DFT results

| crystal | space group | system | method | remark | result | lab value |
|---|---|---|---|---|---|---|
| O3 Pd1 Sr2 | Immm, orthorhombic | +1.5% (100) biaxial strain | HSE06@PBE | - | computed band-gap energy 1.82 eV | - |
| beta-cobalt metal | - | - | PBE | - | net spin moment 1.63 μB per atom | saturation moment per atom = 1.75 μB (fcc, 0 K) |
| Ni2GeSi | Pmm2 | +1% biaxial strain in the (001) plane | PET-OMat-S (machine-learned potential) | - | strain-induced change in total energy 1.859 meV/atom; ⟨σ∥⟩ (tension positive) 2.349 GPa | - |
| As2 Ba1 Ni2 | C2/m, monoclinic | -2% (001) biaxial strain | PBE | - | longest Ba–X distance (X = first-shell neighbor) 4.241 Å; relative change in the (001) interplanar spacing 1.612 % | - |
| Ti3Co3Ge2Si | P-6 | -0.75% biaxial strain in the (10-10) plane | PBEsol | - | length of lattice vector c 3.701 Å; ρ_calc 7.017 g cm⁻³; mean distance to the closest neighbouring atom 2.393 Å; shortest bond length from Si to its first coordination sphere 2.286 Å; longest Si–X distance (X = first-shell neighbor) 2.557 Å; relative change in the (10-10) interplanar spacing 0.673 % | - |
| Bi2O2Se (bismuth oxyselenide) | I4/mmm, tetragonal | +1.2% (110) biaxial strain | HSE06@PBE | - | computed min. direct gap 2.133 eV | - |
| Li2 Mn1 O8 V3 | P6_3mc, hexagonal | - | PBEsol | doubtful: it includes the strain energy of another functional's geometry | E_form -2.43 eV per atom | - |
| Si4 Ta1 Ti2 Zr1 | Cmmm, orthorhombic | - | optB88-vdW | - | average DOS within approximately ±0.2 eV of the Fermi level 0.566 states/eV per atom | - |